Computed values

Within HSE06 at r2SCAN's lattice, the H_i-H_i associate in zinc-blende GaSb (defect charge 0, near-Cs geometry, strictly C1) is found to have a H–H bond length at the defect (64-site supercell, single k-point) of 0.756 angstrom.